First-principles data

Within rev-vdW-DF2, an ordered monolayer of the phosphonic acid C10H6F17O3P (R-PO(OH)2 → RPO3H* + ½ H2, R = 1H,1H,2H,2H-perfluorodecyl) on clean Ni(111) (molecules packed at 2.75 per nm², 1 to a cell) (remark: not checked against measurements) is found to have an energy of reaction per attached molecule starting from the unfunctionalised substrate and the gas (negative if downhill) of -1.81 eV, an area-normalized reaction energy with respect to the uncoated substrate and the vapor (negative values favorable) of -5.0 eV/nm² and a WF of the uncoated surface of 5.36 eV.